Computed values

## zinc tetraphosphide (P41212)
HSE06@PBE results
calculated band gap: 1.6 eV

## Ga3Al3P4As2 (Pmm2), +2% uniaxial strain along [010]
GW (G0W0 from PBE) results
calculated band gap: 1.9 eV

## cubic Ag2O (Pn-3m)
LDA results
remark: doubtful: so small a gap may close between the k-points
calculated band gap: 0.0 eV
experimental value: band gap 1.2 eV (approximate value)

## W3Mo5N8 (Cm)
vdW-DF-cx results
calculated band gap: 0.0 eV

## ilmenite-type zinc metagermanate
PBE results
calculated band gap: 2.1 eV

## B2NP (P-6m2)
LDA results
calculated band gap: 0.3 eV

## Cs2ZnS2 (Ibam), (001) plane strained biaxially by +4.5%
HSE06@PBE results
calculated band gap: 3.7 eV

## GaSBr (Pmmn)
PBE results
calculated band gap: 1.4 eV

## GeHfO3 (Amm2)
PBEsol0 results
calculated band gap: 4.3 eV

## NiAg (R-3m)
r2SCAN results
calculated band gap: 0.0 eV

## CuAu-ordered AlInAs2
HSE06@PBE results
calculated band gap: 1.4 eV

## BaCaTi2O6 (P4/mmm), (110) plane strained biaxially by -2.4%
HSE03 results
calculated band gap: 2.9 eV

## SnSi5 (I-4m2), at the lattice parameters of GeSi5
PBE results
calculated band gap: 0.1 eV

## SiGe5N8 (Pm), -2% biaxial strain in the (010) plane
TPSS results
calculated band gap: 2.9 eV

## bismuth (Fm-3m)
PBEsol results
calculated band gap: 0.0 eV
experimental value: Bi (phase not stated): band gap 0.8 eV (monolayer, planar honeycomb bonded to SiC(0001), topologically nontrivial gap)

## Cd3ZnSSe3 (Cm), (001) plane strained biaxially by +3%
PBE results
calculated band gap: 0.4 eV

## R-niobium pentoxide
PBEsol results
calculated band gap: 2.1 eV
experimental value: Nb2O5 (phase not stated): band gap 3.4 eV (approximate)

## cubic perovskite BaRuO3 (Pm-3m)
HSE03 results
calculated band gap: 0.0 eV

## Pb4SnSe5 (I4/mmm), (001) plane strained biaxially by -2%
HSE06 results
calculated band gap: 0.3 eV

## NaLiSbNbS6 (R3)
PBE0@PBE results
calculated band gap: 2.0 eV

## trigonal selenium, (11-20) plane strained biaxially by +1%
PBE+D3(BJ) results
calculated band gap: 0.4 eV
experimental value: unstrained Se (grey (trigonal), P3121): band gap 1.8 eV

## molybdenum iron boride (P4/mbm), uniaxial strain ε = +1% along [100]
PBEsol results
calculated band gap: 0.0 eV

## GeBiSbTe4 (R-3m), at a pressure of 2 GPa
rVV10 results
calculated band gap: 0.3 eV
experimental value: GeBiSbTe4 (trigonal, R-3m) at ambient pressure: band gap 0.2 eV

## Y2Al3BN6 (P3m1)
RPBE results
calculated band gap: 1.2 eV